First-principles data

[r2SCAN] (11-20) HfTaVC2 surface (R3m, no. 160), thickness t = 7.8 Å: ⟨dNN⟩ = 2.056 Å, vertical distance between the film's topmost and bottommost nuclei = 6.367 Å, minimum interatomic distance = 1.923 Å